Simulation summary

Hf<sub>5</sub>Ge<sub>3</sub>B (space group P6<sub>3</sub>/mcm, No. 193) by r2SCAN => heat of formation -0.80 eV per atom
Bi4Ga2O9 (space group P21/c) by r2SCAN => heat of formation -1.52 eV per atom
Zn<sub>2</sub>Ag<sub>3</sub>KCl<sub>8</sub> (space group P-43m, No. 215) by r2SCAN => heat of formation -1.16 eV per atom
OsBeSi (space group Pnma) by r2SCAN => heat of formation -0.30 eV per atom
Sn<sub>2</sub>BeMgAs<sub>4</sub> (space group I-4, No. 82) by r2SCAN+rVV10 => heat of formation -0.30 eV per atom
WTl<sub>2</sub>O<sub>4</sub> (space group C2, No. 5) by r2SCAN => heat of formation -1.76 eV per atom; vs lab value: WTl2O4 (phase not stated): formation enthalpy -1159 kJ/mol (298 K)
Ru<sub>4</sub>ZrHfSi<sub>2</sub> (space group P4/mmm, No. 123) by r2SCAN => heat of formation -0.82 eV per atom
Au<sub>3</sub>CuTi<sub>4</sub> (space group Pmm2, No. 25) by LDA => heat of formation -0.36 eV per atom
Nb<sub>2</sub>Zr<sub>4</sub>Sc<sub>4</sub>KC<sub>9</sub>F<sub>2</sub> (space group R3m, No. 160) by r2SCAN+rVV10 => heat of formation -1.26 eV per atom
MnSc5Nb6O24 (space group P-1) by r2SCAN => heat of formation -3.22 eV per atom
Sn<sub>4</sub>MoLaBa<sub>10</sub>P<sub>12</sub> (space group P1, No. 1) by r2SCAN+rVV10 => heat of formation -1.00 eV per atom
PdBaO<sub>2</sub> (space group Cmcm, No. 63) by r2SCAN => heat of formation -1.80 eV per atom